Computed values

crystal & method & remark & bond cleavage energy at 0 K [eV] \\
\hline
splitting of a free IrCl(CO)$_2$ molecule into neutral Ir(CO)$_2$ and Cl fragments & B2GP-PLYP-D3(BJ)//ωB97X-D3(BJ) & not checked against measurements; includes a large, rough spin-orbit shift & 3.98 \\